Computed values

We ran DFT-r2SCAN on an O atom (bonded to 1 Ga and 2 Zn at 1.82 to 1.97 Å) (the lower in coupling of 2 such) in amorphous Ga-Zn oxide (Ga:Zn = 1:5) (defect-free, quenched sample 1) (remark: such values missed their lab check; a learned potential made the glass) and found that its quadrupole coupling C_Q of ¹⁷O is 5.25 MHz and its field-gradient asymmetry η is 0.44.
When the reaction Al(CH3)3(g) → Al(CH3)2* + CH3* (dissociative adsorption) at two neighbouring top atoms (bare Si and bare Si) on otherwise hydrogen-covered 4H-SiC(0001) (0.98 nm² supercell) is calculated with r²SCAN+rVV10, the length of the new Al-Si bond in the product is 2.53 Å and the length of the new C-Si bond in the product is 1.88 Å.
We ran ωB97M-V//ωB97X-D3(BJ) on the gas-phase ion-pair dissociation e⁻ + AsHI → AsI⁺ + H⁻ + e⁻ (remark: not checked against measurements) and found that its thermochemical threshold energy at 0 K is 10.42 eV.
We ran rev-vdW-DF2 on Al_4 cluster on the clean InP(110) surface (unreacted with the surface) (remark: the same calculation in r2SCAN+rVV10 missed its lab check; may include a change of the surface itself; rests on an intact structure that is metastable against reacting with the surface; the heaped form may be barely stable, or a saddle; the flat form isn't level) and found that its energy of the heaped or upright form less the flat-lying form is 0.79 eV.